Calculated properties

Co(CO)$_2$(NO)···CH$_3$OH precursor complex on the gas-phase oxidative-addition pathway to CoH(CH$_3$O)(CO)$_2$(NO), multiplicity: singlet | PW6B95-D3(BJ)//ωB97X-D3(BJ) (remark: not checked against measurements; spin-contaminated) | enthalpy at 298 K with respect to the infinitely separated reactants: -55.7 kJ mol⁻¹
amorphous indium gallium zinc oxide with an atomic ratio of In:Ga:Zn = 2:1:2, Ga atom (neighbours O at 1.86, 1.86, 1.87 and 1.92 Å; H at 1.99 Å; nearest metal Zn at 2.89 Å; 1.99 Å from the defect) at interstitial H (charge 0; as H on metal; nearest metals Zn at 1.7 Å, Ga at 2.0 Å, In at 2.9 Å, In at 3.0 Å and Ga at 3.2 Å) | LAK on r2SCAN geometries (remark: a learned potential made the glass; the structure isn't a minimum in HSE06; this form is never the stable one in HSE06) | spin-up minus spin-down s-electron count in the atomic PAW sphere: -0.007 electrons | α minus β p-electron population in the atom's PAW sphere: -0.010 electrons | d-orbital spin population in the atom's PAW sphere: 0.005 electrons
reaction AlH3(N(CH3)3)* → AlH2(N(CH3)3)* + H* on Ru(0001) precovered with 13.8 Al per nm², 1.02 nm² of surface per periodic cell | harmonic transition-state theory on rev-vdW-DF2 (remark: this method missed its lab check on clean surfaces' barriers; the surface itself rearranges; no saddle, as the path falls straight to the products; may be too fast, as any rise to the separated fragments isn't counted; further bonds break past the saddle) | log10 of the reactive sticking coefficient at 300 °C: 0.0
Al at the Ir(111)/TiN(111) coincidence interface with Ti-terminated TiN, on the highest-compression Ir site, 1 solute per 1.02 nm², 16:13 surface-cell ratio, 13.9° in-plane rotation, TiN under 0.8% and 0.8% strain | r²SCAN (remark: not checked against measurements; an idealized interface, with no sites tried inside the TiN) | energy of the segregated solute minus that of the solute on a substitutional site in bulk Ir: 0.07 eV
gas-phase dissociative electron attachment e⁻ + GeMe(NH2) → Ge(NH2) + CH3⁻ | PBE0-D3(BJ)//ωB97X-D3(BJ) (remark: not checked against measurements) | thermochemical threshold at 0 K: 2.75 eV
gaseous SiF(OSiH3), name: fluoro(siloxo)silicon | PBE0-D3(BJ)//ωB97X-D3(BJ) (remark: not checked against measurements) | first vertical ionization energy: 10.15 eV | ionization energy (adiabatic): 9.34 eV | AEA: 0.38 eV | vertical detachment energy (VDE) of the anion: 0.68 eV
MoO(C$_2$H$_5$)Cl$_3$···Zn(C$_2$H$_5$)Cl product complex formed by gas-phase ligand exchange between MoOCl$_4$ and Zn(C$_2$H$_5$)$_2$, multiplicity: singlet | r2SCAN-D4//ωB97X-D3(BJ) (ωB97X-V for some structures) (remark: not checked against measurements) | enthalpy at 298 K with respect to the infinitely separated reactants: -141.8 kJ mol⁻¹
amorphous hydrogenated silicon with 10 at.% hydrogen content (simulated as H$_{12}$Si$_{108}$), reaction Si-H + H2O → Si-OH + H2 of one molecule with one Si-H bond, at one 1.5 Å bond picked for a low product, with the attacked Si bonded to 1 H and 3 Si, and the leaving H to 1 Si | r2SCAN on r2SCAN+rVV10 geometries (remark: the same calculation in r2SCAN+rVV10 missed its lab check on reaction energies; a learned potential made the glass; some cells of the glass have a lower form) | ΔE$_{rxn}$ (vs. free molecule + empty glass, by-product removed to the gas phase, negative = favourable): -0.62 eV
amorphous In-Ga oxide (In:Ga = 3:1), 14 O atoms (those within 4 Å of the defect) at interstitial H (charge -1; as H on metal; nearest metals In at 1.8 Å, In at 1.9 Å, Ga at 2.8 Å, Ga at 3.2 Å and In at 3.5 Å) | r²SCAN (remark: not checked against measurements; a learned potential made the glass; usually not the lowest form at this charge; without the cell's charged background, about 0.2 eV higher per unit of positive charge) | mean O 1s binding energy shift in the initial-state approximation, relative to the same atoms without the defect: -0.13 eV
pristine W(110), surface W atom (bonded to 10 W, and to O and Cl of the adsorbate; 0.1 Å above the adsorbate-free surface's top heavy atom) beside intact adsorbed MoO2Cl2, areal coverage of 0.88 per square nanometer | RPBE ΔSCF on r2SCAN+rVV10 geometries (remark: its lab check passed, but had no case like this; partly dissociated, with a bond stretched by over 18%; at best metastable, as a reacted form is lower) | W 4f7/2 binding energy (referenced to the Fermi level, calibrated to one measured line): 31.67 eV | E$_B$(W 4f7/2) − E$_B$(substrate W 4f7/2): 0.28 eV
Cl→Al substitution (Cl in place of Al) at the Σ3 (111)[1-10] symmetric tilt GB in CsCl-structure NiAl, 0.57 nm² per solute atom | GGA-PBEsol (remark: not checked against measurements) | ΔW$_{sep}$ per solute atom (Rice-Wang), as-cleaved solute site, negative for embrittlement: -3.16 eV
w-GaN:Y with Y at 33.3% of cation sites, (0001) film, 0% biaxial strain, one Ga$_{32}$Y$_{16}$N$_{48}$ SQS | r²SCAN (remark: not checked against measurements) | unit-cell edge length a: 3.405 Å | lattice constant c: 5.314 Å
melt-quenched amorphous InGaZnO$_4$ (quench rate 3 K/ps), O atom (of a hydroxyl; neighbours Zn at 2.02 Å (which has 4 O), In at 2.15 Å (6 O), In at 2.46 Å (6 O); H at 0.969 Å; 0.97 Å from the defect) at interstitial H (charge +1; as a hydroxyl; nearest metals Zn at 2.4 Å, In at 2.6 Å, In at 2.7 Å, In at 2.8 Å and In at 2.8 Å) | r²SCAN (remark: such values missed their lab check; a learned potential made the glass) | oxygen-17 quadrupolar coupling C_Q: -6.12 MHz | EFG tensor asymmetry: 0.44
perovskite SrTiO$_3$ with 2 La substituting for Sr and 1 Sr vacancy per 8 formula units, lowest-energy configuration in the search, zero-stress geometry, symmetry P-4m2 | DD-PBE0 on r2SCAN+rVV10 geometries (remark: not checked against measurements) | theoretical bandgap: 3.55 eV
InGaZnO$_4$ in the R3m structure with 25% Sb occupancy of the In positions (dopant density 3.1×10²¹ cm⁻³), crystal with separate Ga and Zn layers, neutral dopants in a periodic supercell, undoped r2SCAN lattice parameters, without SOC | TASK on r2SCAN geometries (remark: not checked against measurements) | zone-folding-corrected conduction-band group velocity relative to the undoped band's, at the Fermi level that one electron per dopant would give: 0.92 | spectral weight retained by the unfolded CB at the energy that one electron per dopant would fill it to: 75 % | contribution of antimony orbitals to the conduction band at the hypothetical Fermi surface for one electron per dopant: 7.4 % | fraction of the conduction band on the replaced host atom prior to doping, at the filling level for one electron per dopant: 5.8 %
Al,Nb-codoped polar orthorhombic HfO$_2$ (Pca2₁) with 12.5% Al and 12.5% Nb on the cation sites, stress-free, one Hf$_{24}$Al$_4$Nb$_4$O$_{64}$ SQS, homogeneous ferroelectric reversal along the tetragonal-mediated path | HSE06 on r2SCAN+rVV10 geometries (remark: not checked against measurements; the tetragonal structure is distorted) | polarisation switching barrier: 15.7 meV per formula unit
rutile TiO2 with 2 Al for Ti and 1 O vacancy in 16 formula units, lowest arrangement found, (101) film strained 50% of the way to the lattice of MoO2, space group P1, the ideal rutile cell's axes | DFT-LDA (remark: not checked against measurements; the rutile cell can't hold a distortion that may lower it; for one orientation of the dopants; the cell is polar, so this may be a frozen ferroelectric's response; undoped rutile TiO2 comes out much too soft; includes local shifts around the defects) | ionic contribution to the polarization based on formal charges: 8.2 μC/cm²
gas-phase dissociative electron attachment e⁻ + Zn(iBu) → Zn + iBu⁻ | CCSD(T)//ωB97X-D3(BJ) (remark: not checked against measurements) | thermochemical threshold at 0 K: 0.55 eV
CH$_3$CH$_2$CH$_3$* on Si-terminated TiSi$_2$(021) (C49 phase, cell with a < c < b) | RPBE//rev-vdW-DF2 (remark: the same calculation in rev-vdW-DF2 missed its lab check) | ΔE$_{ads}$ (negative for stable adsorption): 0.14 eV | ΔE$_{form}$ (ref. CH$_4$(g) and H$_2$(g)): 1.74 eV
α-cristobalite SiO2(101) with 4.9 single silanols per nm², C atom (in C3H10NOSi; bonded to 3 H and Si) of the adsorbed product of the step O-SiMe2(NMe2)* + H2O → O-SiMe(NMe2)(OH)* + CH4 (earlier: SiMe2(NMe2)2 binds at O-H and loses NMe2 as HNMe2), coverage 0.61 per nm² | r2SCAN+rVV10 (remark: the product may have lower forms) | bonded C–H distance: 1.09 Å | bonded C–Si distance: 1.84 Å | z − z(top heavy atom of the adsorbate-free surface): 2.8 Å
an isolated pair of neutral Sc and As atoms, lowest electronic state found | scalar-relativistic r2SCAN | highest occupied molecular orbital energy at a separation of 0.6 Å: -3.66 eV | highest occupied molecular orbital energy at a separation of 0.7 Å: -3.77 eV | highest occupied molecular orbital energy at a separation of 0.8 Å: -4.23 eV | highest occupied molecular orbital energy at a separation of 0.9 Å: -3.70 eV | highest occupied molecular orbital energy at a separation of 1 Å: -2.65 eV | highest occupied molecular orbital energy at a separation of 1.1 Å: -3.37 eV
the gas-phase dissociation MoO(OEt)⁻ → MoO + OEt⁻ | ωB97M-V//ωB97X-D3(BJ) (remark: not checked against measurements) | ΔE$_{diss}$(0 K): 3.94 eV
a single Cu adatom on Cu(111) with W in a quarter of its top layer | r2SCAN+rVV10 (remark: this method missed its lab check on metal adatoms; the added element's arrangement is assumed) | adatom adsorption energy, E$_{ads}$ = E(slab+atom) − E(slab) − E(atom): -3.379 eV
gas-phase ion-pair formation e⁻ + Cu(acac)(OH2) → Cu(acac)⁻ + H2O⁺ + e⁻, acac: acetylacetonato | ωB97M-V//ωB97X-D3(BJ) (remark: not checked against measurements) | thermochemical threshold at 0 K: 12.86 eV
reaction Rh(acac)* + H* → Rh* + Hacac* on Al/Rh-terminated RhAl(110), Hacac: acetylacetone (enol), acac: acetylacetonate | optB88-vdW//rev-vdW-DF2 (remark: the same calculation in rev-vdW-DF2 missed its lab check; a much lower path may exist; an earlier saddle may be higher) | ΔE‡ from the separately adsorbed reactants: 1.65 eV
Ni$_2$Si (dinickel silicide) in Pnma, neutral vacant Ni site, lowest-energy Ni site, referenced to elemental Ni | RPBE on rescaled r2SCAN geometries (remark: not checked against measurements) | E$_f$: 1.16 eV
Mn + W system (two neutral atoms in free space), lowest-energy spin-unrestricted solution found | scalar-relativistic Hartree-Fock (remark: unlike r2SCAN's) | net unpaired electron count at an internuclear distance of 0.4 Å: 5 | net unpaired electron count at an internuclear distance of 0.7 Å: 1
gas-phase reaction BH2(NEt2) → BH3 + EtN=CHMe | PBE0-D3(BJ) (remark: not checked against measurements; the saddle lies below the separated products) | ΔH‡ (298 K), one step: 199.6 kJ mol⁻¹ | Δ‡S (one step, 298 K, 1 bar): 0 J/(mol K)
gaseous SiMe(NH2), name: amido(methyl)silicon | r2SCAN-D4//ωB97X-D3(BJ) (remark: not checked against measurements) | first vertical ionization energy: 8.10 eV | ionization energy (adiabatic): 7.65 eV
O-site N dopant in amorphous InGaZnO (In/Ga/Zn = 2/1/1), at an O site with original In–O bond lengths of 2.10, 2.17, 2.19 and 2.38 Å | HSE (remark: a learned potential made the glass; not checked against measurements, and a related check on crystals missed; one site in one model; includes a lasting rearrangement of the glass) | (1+/1−) thermodynamic transition level above the valence band edge: 1.42 eV
wurtzite GaN with Gd on 16.7% of the cation sites, stress-free, one quasi-random Ga40Gd8N48 cell, single domain | HSE (remark: not checked against measurements) | e$_{33}$: 1.19 C m⁻² | e$_{31}$: -0.53 C m⁻² | e$_{15}$: -0.32 C m⁻² | effective e$_{31}$ of a clamped film: -0.98 C m⁻²
wurtzite GaN with Li on 12.5% of the cation sites and Zr on 25% of the cation sites, stress-free, one quasi-random Ga30Zr12Li6N48 cell, single domain | r2SCAN+rVV10 (remark: not checked against measurements) | e$_{33}$: 2.78 C m⁻² | e$_{31}$: -0.52 C m⁻² | e$_{15}$: -0.22 C m⁻² | effective e$_{31}$ of a clamped film: -2.23 C m⁻²